DFT results

TaCs2SI5 (I4mm) was studied in r2SCAN+rVV10, where its quadrupole coupling size (Ta) equals 2099 MHz, its highest NQR line (Ta) equals 450 MHz, its field gradient Vzz (S) equals -7.42 ×10²¹ V/m², its field gradient's asymmetry (S) equals 0.00, its quadrupole coupling size (S) equals 12.4 MHz and its highest NQR line (S) equals 6.22 MHz.
Cr2LiAsO6 (R3) was studied in r2SCAN+U, where its quadrupole coupling size (As) equals 8.72 MHz and its highest NQR line (As) equals 4.36 MHz.
PbLiRbO2 (C2/m) was studied in r2SCAN+rVV10, where its quadrupole coupling size (Li) equals 0.147 MHz, its highest NQR line (Li) equals 0.078 MHz, its field gradient Vzz (Pb) equals -51.1 ×10²¹ V/m² and its field gradient's asymmetry (Pb) equals 0.22.
Within r²SCAN, RaAlBO3F2 (P-62c) is found to have a quadrupole coupling size (O) of 4.15 MHz, a highest NQR line (O) of 1.22 MHz, a field gradient Vzz (F) of 4.88 ×10²¹ V/m² and a field gradient's asymmetry (F) of 0.00.
GaAg3Sr2Ge4 (P-4m2) was studied in r²SCAN, where its quadrupole coupling size (Ga) equals 15.1 MHz and its highest NQR line (Ga) equals 7.55 MHz.
Within r2SCAN+U+rVV10, V3SBr6Cl (Cm) is found to have a quadrupole coupling size (Cl) of 5.88 MHz and a highest NQR line (Cl) of 2.97 MHz.
WCrInO6 (P-31c) was studied in r2SCAN+U, where its quadrupole coupling size (Cr) equals 1.08 MHz, its highest NQR line (Cr) equals 0.539 MHz, its field gradient Vzz (W) equals 9.12 ×10²¹ V/m², its field gradient's asymmetry (W) equals 0.00, its field gradient Vzz (O) equals -4.68 ×10²¹ V/m² and its field gradient's asymmetry (O) equals 0.92.
ScCoNiP2 (I-4m2) was studied in r²SCAN, where its quadrupole coupling size (Co) equals 44.0 MHz, its highest NQR line (Co) equals 9.42 MHz, its field gradient Vzz (Ni) equals -1.23 ×10²¹ V/m², its field gradient's asymmetry (Ni) equals 0.00, its quadrupole coupling size (Ni) equals 4.83 MHz and its highest NQR line (Ni) equals 2.41 MHz.
Within r²SCAN, In3CuBa (I4mm) is found to have a quadrupole coupling size (Cu) of 3.48 MHz and a highest NQR line (Cu) of 1.74 MHz.
SrCrN3 (P21/m) was studied in r²SCAN, where its quadrupole coupling size (Cr) equals 1.54 MHz and its highest NQR line (Cr) equals 0.820 MHz.
Within r²SCAN, Cu2SrGeS4 (Pmn21) is found to have a quadrupole coupling size (Cu) of 13.6 MHz, a highest NQR line (Cu) of 6.96 MHz, a field gradient Vzz (Ge) of -1.30 ×10²¹ V/m², a field gradient's asymmetry (Ge) of 0.37, a quadrupole coupling size (Ge) of 6.14 MHz and a highest NQR line (Ge) of 1.01 MHz.
AgCaSr2N (P4/mmm) was studied in r2SCAN+rVV10, where its quadrupole coupling size (N) equals 0.098 MHz and its highest NQR line (N) equals 0.074 MHz.
ScIrGa4Al (P4/mmm) was studied in r²SCAN, where its quadrupole coupling size (Ga) equals 52.1 MHz, its highest NQR line (Ga) equals 26.9 MHz, its field gradient Vzz (Al) equals 0.73 ×10²¹ V/m², its field gradient's asymmetry (Al) equals 0.00, its quadrupole coupling size (Al) equals 2.57 MHz and its highest NQR line (Al) equals 0.772 MHz.
C13H23ClO (P21) was studied in r2SCAN+rVV10, where its quadrupole coupling size (Cl) equals 62.1 MHz and its highest NQR line (Cl) equals 31.0 MHz.
Within r²SCAN, NbNi6Cu (P-6m2) is found to have a quadrupole coupling size (Cu) of 5.59 MHz and a highest NQR line (Cu) of 2.80 MHz.
Ru4LaGe6 (I-42m) was studied in r²SCAN, where its quadrupole coupling size (Ru) equals 57.4 MHz and its highest NQR line (Ru) equals 15.5 MHz.
Within r2SCAN+rVV10, Cs4S2H2Se (I4/mmm) is found to have a quadrupole coupling size (H) of 0.130 MHz, a highest NQR line (H) of 0.097 MHz, a field gradient Vzz (Se) of 0.28 ×10²¹ V/m², a field gradient's asymmetry (Se) of 0.00, a field gradient Vzz (S) of 17.8 ×10²¹ V/m² and a field gradient's asymmetry (S) of 0.00.
Within r²SCAN, PdBiS (P213) is found to have a quadrupole coupling size (S) of 4.23 MHz and a highest NQR line (S) of 2.12 MHz.
Within r2SCAN+rVV10, C8H6O2N2S4 (P-1) is found to have a quadrupole coupling size (N) of 2.97 MHz and a highest NQR line (N) of 2.32 MHz.
Within r²SCAN, Ta2CaF11 (Ibam) is found to have a quadrupole coupling size (Ta) of 1531 MHz and a highest NQR line (Ta) of 316 MHz.
Within r²SCAN, TiHfAs2 (R3m) is found to have a quadrupole coupling size (Ti) of 8.95 MHz and a highest NQR line (Ti) of 1.92 MHz.
Within r2SCAN+rVV10, Cu(SO4)2 (C2/m) is found to have a quadrupole coupling size (S) of 6.81 MHz and a highest NQR line (S) of 3.64 MHz.
K2Li4SbAs (Pmm2) was studied in r²SCAN, where its quadrupole coupling size (As) equals 36.5 MHz and its highest NQR line (As) equals 18.2 MHz.
Within r²SCAN, NbCaF6 (C2/m) is found to have a quadrupole coupling size (Nb) of 106 MHz and a highest NQR line (Nb) of 17.6 MHz.
Within r2SCAN+rVV10, HfSrK2Te4 (P2/m) is found to have a quadrupole coupling size (Hf) of 1133 MHz and a highest NQR line (Hf) of 242 MHz.
Within r2SCAN+rVV10, La8AsTe4S3 (R-3m) is found to have a quadrupole coupling size (S) of 0.454 MHz and a highest NQR line (S) of 0.238 MHz.
MgCo4Sn6 (I-42m) was studied in r²SCAN, where its quadrupole coupling size (Co) equals 25.3 MHz and its highest NQR line (Co) equals 5.35 MHz.
BaMo6S8 (R-3) was studied in r²SCAN, where its quadrupole coupling size (Mo) equals 1.31 MHz and its highest NQR line (Mo) equals 0.382 MHz.
Within r²SCAN, RuMnRbAs2 (I-4m2) is found to have a quadrupole coupling size (Mn) of 35.6 MHz, a highest NQR line (Mn) of 10.7 MHz, a field gradient Vzz (Ru) of -1.96 ×10²¹ V/m², a field gradient's asymmetry (Ru) of 0.00, a quadrupole coupling size (Ru) of 21.8 MHz and a highest NQR line (Ru) of 6.53 MHz.
BaMg2Zn3 (Cmcm) was studied in r²SCAN, where its quadrupole coupling size (Mg) equals 1.36 MHz and its highest NQR line (Mg) equals 0.375 MHz.
Within r²SCAN, PtZrHf (Pnma) is found to have a quadrupole coupling size (Zr) of 22.8 MHz and a highest NQR line (Zr) of 6.85 MHz.
CuNiCaAs2 (I-4m2) was studied in r²SCAN, where its quadrupole coupling size (Ni) equals 5.43 MHz, its highest NQR line (Ni) equals 2.72 MHz, its field gradient Vzz (Cu) equals 0.30 ×10²¹ V/m², its field gradient's asymmetry (Cu) equals 0.00, its quadrupole coupling size (Cu) equals 1.61 MHz and its highest NQR line (Cu) equals 0.806 MHz.